Simulation summary

1. matlockite-type bismuth oxychloride, ion: Cl, by: vacancy, directions: 1: r2SCAN (on a learned potential's structures, which DFT didn't relax again where its forces were small, with any size correction from that potential's own relaxations) activation energy for chlorine migration by the vacancy mechanism along the most favourable path 0.74 eV